Simulation summary

## an O vacancy near the interface of HfO2 on GaAs(110), 0.0 Å into the GaAs from interface 1, the upper (110) face of GaAs against HfO2, at a site bonded to 1 Ga + 1 Hf, Fermi level at the VBM of GaAs, against O2 molecules
HISS results
remark: one site in one model; not checked against measurements
formation energy (charge +2): 4.11 eV
formation energy (charge +1): 4.30 eV
formation energy (charge 0): 4.33 eV
formation energy (charge -1): 5.77 eV
formation energy (charge -2): 7.21 eV